Computed values

When the complex formed by a Mg substitutional on In and a Sn substitutional on In in c-In$_{2}$O$_{3}$ (charge 0, on the In site with 6 O at 2.13 to 2.23 Å and the In site with 6 O at 2.18 Å, atom: Mg with 6 O at 2.07 to 2.30 Å, part of the defect) is calculated with PBEsol ΔSCF on r2SCAN geometries (remark: such values missed their lab check, which had only other elements; the frozen core may make Mg's shifts 10 to 20% too large), the Mg 2p XPS chemical shift vs. Mg on the In site (q = -1) is 0.48 eV.
We ran PBEsol ΔSCF on r2SCAN geometries on the complex formed by a Na substitutional on Mg and H at an interstitial site in MgO (charge 0, atom: Mg with 6 O at 1.98 to 2.29 Å and 1 H at 2.00 Å, 2.0 Å from the defect) (remark: such values missed their lab check, which had only other elements; the frozen core may make Mg's shifts 10 to 20% too large) and found that its ΔBE(Mg 2p) vs. defect-free bulk is 0.27 eV.